Simulation summary

BeCd₅Se₆ (P3m1, trigonal) / B1WC / calculated lowest direct bandgap 1.563 eV
Sc2YAlN4 (Cm), on the lattice of Sc2InAlN4 / HSEsol / calculated lowest direct bandgap 2.252 eV